[DFT-PBEsol] Ni2NdSb2 (P4/nmm): lattice constant a = 4.427 Å, lattice constant c = 9.809 Å, density = 8.727 g/cm³, mean distance to the nearest neighbour = 2.645 Å, shortest distance between two atoms = 2.466 Å
[DFT-r2SCAN] AlNaAsO4F (C2/c): lattice constant a = 6.568 Å, lattice constant b = 8.505 Å, lattice constant c = 7.001 Å
[DFT-r2SCAN] ScPdAuZn (F-43m): lattice constant a = 6.420 Å
[DFT-PBEsol] Zn4S2SeTe (Pm), Al dopant on a Zn site (AlZn) (next to 3 S and 1 Se), biaxial ε∥ = -2.4% in (001) ∥ {10-10}_hex of the parent lattice, 6.25% Al-doped: lattice constant a = 6.349 Å, lattice constant b = 3.866 Å, lattice constant c = 7.094 Å, mean distance from the doped site to its 4 nearest neighbours = 2.353 Å, change in volume per atom = 1.462 %